Simulation summary

Within Meep, on r²SCAN+rVV10, orthorhombic BiIn$_{2}$Te$_{3}$ (space group Immm) is found to have a wire-grid polarizer extinction ratio at 193 nm of 14.9 dB and a wire-grid polarizer transmittance at 193 nm of 25 %. Within r²SCAN+rVV10, rock-salt YTe (space group Fm-3m) is found to have a theoretical density of 6.22 g/cm^3, a formation energy with respect to competing phases of 35 meV atom⁻¹, a cohesive energy of the solid of 4.97 eV/atom and a DOS at the Fermi level of 0.56 per eV per atom.